First-principles data

[B2GP-PLYP-D3(BJ)//ωB97X-D3(BJ)] reaction SnCl2(C2H4)(g) + e⁻ → SnCl(C2H4)⁺(g) + Cl(g) + 2e⁻ (remark: not checked against measurements): thermodynamic threshold (T = 0 K) = 10.45 eV
[ωB97M-V//ωB97X-D3(BJ)] the gas-phase dissociative ionization e⁻ + TiCpCl3 → TiCl3⁺ + Cp + 2 e⁻ (remark: not checked against measurements): thermodynamic threshold (T = 0 K) = 12.13 eV
[ωB97M-V//ωB97X-D3(BJ)] gas-phase dissociative electron attachment e⁻ + PtMe2 → PtMe⁻ + CH3 (remark: not checked against measurements): thermodynamic threshold (T = 0 K) = 1.32 eV
[r2SCAN-D4//ωB97X-D3(BJ)] gas-phase DEA reaction AlCl2 + e⁻ → AlCl⁻ + Cl (remark: not checked against measurements): thermodynamic threshold (T = 0 K) = 3.01 eV